Calculated properties

## Sn₃Hf₅B in P6₃/mcm
DFT (r2SCAN) results
ρ(300 K) for 8 nm × 8 nm wire from r2SCAN: 38.3 μΩ cm